DFT results

rev-vdW-DF2 predicts that cyclo[C(C(CH)(CH3))CHCHC(CH2)CHCH] adsorbed on Ru(0001) (remark: this method missed its lab check) has an E_f (vs. CH4(g), H2(g)) of 6.80 eV.

rev-vdW-DF2 gives the cyclo[C(CHCH3)CHCHCHCHCH] surface species on molybdenum (111) (remark: this method missed its lab check) an E_f (vs. CH4(g), H2(g)) of 5.49 eV.